HSE06 on r²SCAN geometries predicts that a Ga atom (bonded to 4 O; 2.48 Å from the defect) at interstitial H (charge -1; as a hydroxyl; nearest metals Ga at 2.5 Å, Ga at 2.7 Å, In at 2.7 Å, Zn at 2.7 Å and Ga at 2.8 Å) in amorphous InGaZnO4 (remark: such values missed their lab check; a learned potential made the glass; it may ionize in a larger cell; metals trap two of the electrons, and in HSE06 such forms are almost never as stable as charge +1; includes a lasting rearrangement of the glass) has a quadrupole coupling C_Q of ⁷¹Ga of 19.1 MHz. LC-ωPBE-D3(BJ)/SMD//B3LYP-D4 with no outer waters gives [Hg(H2O)6]^2+ + NH2OH <=> [Hg(NH2OH)(H2O)5]^2+ + H2O (aqueous) (ligand, in any protonation state: hydroxylamine) (remark: the same calculation in ωB97M-V/SMD missed its lab check; the method's mean absolute error on like measurements is 8.8 log units) a log10 of the binding constant at 25 °C of 6.6.